Task: estimate the r2SCAN+rVV10 result for hexagonal LiBaAs [P6̄m2].
Answer: bulk modulus K 38 GPa

Task: estimate the DFT (r2SCAN) result for tetragonal LuFe₂Ge₂ [I4/mmm].
Answer: bulk modulus K 117 GPa

Q: What does DFT (r2SCAN) give for monoclinic Ba₄Zn₃Fe₂Si₃O₁₆ [P2₁]?
A: The bulk modulus K is 70 GPa.

Q: What does DFT (r2SCAN) give for CuV8O20 [P2/m]?
A: The bulk modulus K is 73 GPa.

Q: What does r2SCAN+rVV10 give for tetragonal Cs₂TlMnICl₅ [P4/mmm]?
A: The bulk modulus K is 24 GPa.

Q: What does DFT (LDA) give for tetragonal V₂NiIn₅ [P4/mbm]?
A: The bulk modulus K is 107 GPa.

Task: estimate the DFT-PBEsol result for cubic Ti₃Ni₈Zn₅ [Pm3̄m].
Answer: bulk modulus K 178 GPa

Task: estimate the DFT (r2SCAN) result for ZrIr2Pt [P4/mmm].
Answer: bulk modulus K 276 GPa

Q: What does r2SCAN+U give for cubic perovskite LaCuO₃?
A: The bulk modulus K is 192 GPa.

Task: estimate the r2SCAN+U result for monoclinic AgMnFeO₄ [P2/c].
Answer: bulk modulus K 103 GPa

Task: estimate the r2SCAN+U result for Li2CuFeRh4O9 [Cm].
Answer: bulk modulus K 145 GPa

Q: What does r2SCAN+rVV10 give for Ba2Ag2PbBi2Mg2Te6 [R-3m]?
A: The bulk modulus K is 30 GPa.

Task: estimate the r2SCAN+D4 result for monoclinic As₂Se₃ [C2/m].
Answer: bulk modulus K 22 GPa
As measured, As2Se3 (amorphous) has a bulk modulus of 14.37 GPa (298 K, adiabatic).

Q: What does DFT (r2SCAN) give for triclinic Mn₂Si₃O₈ [P1̄]?
A: The bulk modulus K is 46 GPa.

Task: estimate the DFT (r2SCAN) result for orthorhombic Y₂FeRuC₂ [Pmmm].
Answer: bulk modulus K 131 GPa

Task: estimate the DFT (r2SCAN) result for cubic Co₇NiSi₁₆ [Fm3̄m].
Answer: bulk modulus K 196 GPa